First-principles data

formula	symmetry	system	functional	remark	result
hydroxylated wz-ZnO(0001) (5.6 μ-OH nm⁻²)	-	O atom (in C2H5O3Zn; bonded to 2 O) of the adsorbed product of the step O-ZnEt* + O3 → O-Zn(OOOEt)* (earlier: ZnEt2 binds at O-H and loses Et as C2H6), coverage 0.92 per nm²	PBEsol ΔSCF on r2SCAN+rVV10 geometries	not checked against measurements; the slab has an unscreened polarization field; the product may have lower forms; less sure, as electrons probably drifted into a level that the hole pulls down	core-level O 1s binding-energy shift (relative to O bonded to 2 O in gaseous O3) -9.92 eV
B-Ta₂O₅	#15	P-for-O substitution, on the 8f site with 2 Ta neighbours at a mean 1.92 Å	r2SCAN meta-GGA	-	Bader charge of the P atom (defect charge +7) 3.88 e; Bader charge of the P atom (defect charge +5) 2.38 e; Bader charge of the P atom (defect charge +3) 1.30 e; Bader charge of the P atom (defect charge -1) -0.88 e
intermediate minimum on the potential energy surface for the gas-phase ligand exchange NbCl₅ + AlH₃ → NbHCl₄ + AlH₂Cl	-	singlet, with both the old and the new bonds	ωB97M-V//ωB97X-D3(BJ)	not checked against measurements	enthalpy at 298 K relative to the separated reactants -129.3 kJ/mol
clean (1̄11) surface of monoclinic ZrO₂	-	ordered monolayer of the thiol C18H38S (R-SH → RS* + H*, R = octadecyl, H* on a surface anion), 4.51 molecules per nm², 2 per cell	BEEF-vdW on rev-vdW-DF2 geometries	not checked against measurements; protons moved, so the layer isn't quite the equation's product	reaction energy per molecule (from the uncoated surface and the gas, negative if favourable) -1.59 eV